SnPtSSe$_3$ (space group P3m1) was studied in r2SCAN meta-GGA (remark: doubtful: it includes the strain energy of another functional's geometry), where its E$_f$ equals -0.45 eV atom⁻¹. Within BEEF-vdW, K$_2$NaLiTeSe (space group I2$_1$2$_1$2$_1$) (remark: doubtful: it includes the strain energy of another functional's geometry) is found to have an E$_f$ of -1.10 eV atom⁻¹. trigonal In<sub>2</sub>Zn<sub>2</sub>YLa (space group P-3m1, #164) was studied in PET-OMAD-S (machine-learned potential), where its E$_f$ equals -0.48 eV atom⁻¹. Within BLYP, TaNb$_2$N$_3$ (space group Amm2) (remark: doubtful: it includes the strain energy of another functional's geometry) is found to have an E$_f$ of -1.24 eV atom⁻¹. Within DFT (PBEsol), Mo6Ge2P (space group P-62m) is found to have an E$_f$ of -0.24 eV atom⁻¹. Ga5Al3N8 (space group R3m) was studied in r2SCAN meta-GGA, where its E$_f$ equals -1.00 eV atom⁻¹. Ag$_3$Cu$_5$ (space group Cmmm) was studied in vdW-DF-cx (remark: doubtful: it includes the strain energy of another functional's geometry), where its E$_f$ equals 0.09 eV atom⁻¹. CuIn$_2$AsSe$_2$ (space group I$\bar{4}$m2) was studied in HSE06 hybrid DFT, where its E$_f$ equals -0.51 eV atom⁻¹. Cd$_2$GeSiN$_4$ (space group I$\bar{4}$) was studied in DFT (PBEsol), where its E$_f$ equals -0.36 eV atom⁻¹. Within DFT (PBEsol), KLiBe2Bi2 (space group P-3m1) is found to have an E$_f$ of -0.09 eV atom⁻¹. Within DFT (PBEsol), RbTlO (space group R3m) is found to have an E$_f$ of -0.91 eV atom⁻¹. KAuSe$_2$ (space group P4/mbm) was studied in DFT-LDA (remark: doubtful: it includes the strain energy of another functional's geometry), where its E$_f$ equals -0.55 eV atom⁻¹. In$_2$Ga$_2$AlP$_5$ (space group Imm2) was studied in HSE06 hybrid DFT, where its E$_f$ equals -0.48 eV atom⁻¹. KRb2Cu3AsP (space group R3m) was studied in r2SCAN meta-GGA, where its E$_f$ equals -0.36 eV atom⁻¹. Within DFT (PBEsol), Pd2NiSn (space group Fm-3m) is found to have an E$_f$ of -0.35 eV atom⁻¹. BeCdGeS4 (space group I-4) was studied in DFT-LDA, where its E$_f$ equals -0.69 eV atom⁻¹.